Computed values

When the elementary step *Zn(C2H5) + *MoOF4 → *Zn(C2H5)F + *MoOF3 on the Mo(110) surface is calculated with optB88-vdW//rev-vdW-DF2 (remark: the same calculation in rev-vdW-DF2 missed its lab check; only an estimate, as no saddle converged), the activation barrier from the separately adsorbed reactants is 0.97 eV. When the elementary step HCOOH* + O* → HCOO* + OH* on Ru(0001) is calculated with rev-vdW-DF2 (remark: this method missed its lab check), the activation barrier from the separately adsorbed reactants is 0.46 eV. When adsorbed SiH4 + adsorbed F → adsorbed SiH3 + adsorbed HF on Si-terminated tetragonal MoSi2(112) is calculated with optB88-vdW//rev-vdW-DF2 (remark: the same calculation in rev-vdW-DF2 missed its lab check), the activation barrier from the separately adsorbed reactants is 2.05 eV. We ran rev-vdW-DF2 on the reaction Ir(C2H4)2(Cp)* + H* → Ir(C2H4)2* + CpH* on Ir(111) (remark: this method missed its lab check; the path may rise further; only an estimate, as no saddle converged) and found that its activation barrier from the separately adsorbed reactants is 1.22 eV. We ran rev-vdW-DF2 on Al(CH3)3* + TiCl4* -> Al(CH3)3Cl* + TiCl3* on γ-TiAl(110) with Al termination (remark: this method missed its lab check; only an estimate, as no saddle converged; further bonds break past the saddle) and found that its activation barrier from the separately adsorbed reactants is 1.31 eV. When the formation of Ti(N(CH3)2)2Cl* and AlCl3* from Ti(N(CH3)2)2Cl2* and AlCl2* on the Al termination of Al3Ti(110) is calculated with rev-vdW-DF2 (remark: this method missed its lab check), the activation barrier from the separately adsorbed reactants is 0.46 eV. We ran rev-vdW-DF2 on the elementary step RhH(CO)2* + H* → Rh(CO)2* + H2* on Rh(111) (remark: this method missed its lab check; the barrier may be too low, as DFT didn't follow the whole path) and found that its activation barrier from the separately adsorbed reactants is 1.14 eV. When the elementary step N(CH3)2* + O* → CH3NCH2* + OH* on Cu(111) is calculated with rev-vdW-DF2 (remark: this method missed its lab check), the activation barrier from the separately adsorbed reactants is 0.78 eV. When the reaction Rh(Me-amd)(CO)2* + H* → Rh(CO)2* + HMe-amd* on Al/Rh-terminated RhAl(110) (HMe-amd: N,N'-dimethylacetamidine, Me-amd: N,N'-dimethylacetamidinate) is calculated with RPBE//rev-vdW-DF2 (remark: the saddle is only one stage's, and another may be higher; DFT didn't follow the whole path), the activation barrier from the separately adsorbed reactants is 1.06 eV. We ran rev-vdW-DF2 on the surface reaction Ni(acac)2(ads) + O(ads) → Ni(CH3C(O)CHC(CH2)O)(acac)(ads) + OH(ads) on Ni(111) (acac: acetylacetonate) (remark: this method missed its lab check; the barrier may be too low, as DFT didn't follow the whole path) and found that its activation barrier from the separately adsorbed reactants is 0.85 eV. When the surface reaction Al(CH3)2ClF* + IrF5* ⟶ Ir(CH3)F5* + Al(CH3)ClF* on the Al/Ir-terminated IrAl(110) slab is calculated with r2SCAN+rVV10//rev-vdW-DF2 (remark: the same calculation in rev-vdW-DF2 missed its lab check; only an estimate, as no saddle converged), the activation barrier from the separately adsorbed reactants is 1.65 eV. When the reaction NH3* + F* → NH2* + HF* on Si-terminated CoSi2(111) is calculated with optB88-vdW//rev-vdW-DF2 (remark: the same calculation in rev-vdW-DF2 missed its lab check; a lower minimum lies just before the saddle), the activation barrier from the separately adsorbed reactants is 1.24 eV. When the elementary step CH2* + O* → CH* + OH* on Co(0001) is calculated with optB88-vdW//rev-vdW-DF2 (remark: the same calculation in rev-vdW-DF2 missed its lab check), the activation barrier from the separately adsorbed reactants is 1.14 eV. When the reaction TiCpCl3* + SiCl3* → TiCpCl2* + SiCl4* on Si-terminated TiSi(210) (axes b < c < a) is calculated with r2SCAN+rVV10//rev-vdW-DF2 (remark: the same calculation in rev-vdW-DF2 missed its lab check), the activation barrier from the separately adsorbed reactants is 1.06 eV. We ran r2SCAN+rVV10//rev-vdW-DF2 on *Al(CH3CH(CH2)CH3)3Cl + *TaCl4 → *Al(CH3CH(CH2)CH3)2Cl + *Ta(CH3CH(CH2)CH3)Cl4 over Al3Ta(110) (Al-terminated) (remark: the same calculation in rev-vdW-DF2 missed its lab check; the program warned about an electronic state; the surface itself rearranges) and found that its activation barrier from the separately adsorbed reactants is 2.24 eV.